Computed values

compound; symmetry; system; method; result
FeCo2Al3; P4/mmm, no. 123; -; GAM; calculated band gap 0.00 eV
Ti2NbC2N; I4mm; (110) surface, 13.0 Å film; r²SCAN+rVV10; surface energy 1.83 J/m²
LaSeCl(1 0 0) surface; Pnma, no. 62; film 18.8 angstroms in thickness; DFT-LDA; calculated smallest direct gap 1.197 eV
Pt4AuZn3; Fmmm; -; OFR2; density of states within about 0.4 eV of the Fermi level 0.325 states/eV per atom
FeCoNi3; I4mm, no. 107; -; PET-OMat-S (machine-learned potential); bulk modulus 178 GPa
AuAl; Cmcm, no. 63; Cd substitutional on Al, 1 in every 12 substituted; r²SCAN+SOC; substitution energy 0.56 eV
Cs3RbOBr2; Immm, no. 71; -; DFT (PBEsol); mean electron effective mass 0.37 electron masses
Ca3N2; C2/m; (100) surface, 19.4 Å film; r²SCAN+rVV10; ionization potential 2.68 eV